YScPdGa in Amm2
functional: r2SCAN meta-GGA
average Bader charge of Y: 1.62 e
average Bader charge of Sc: 1.50 e
average Bader charge of Pd: -1.75 e
average Bader charge of Ga: -1.37 e

Ti₂IrZn₂ in Cmmm
functional: r2SCAN meta-GGA
D(E_F): 0.56 per eV per atom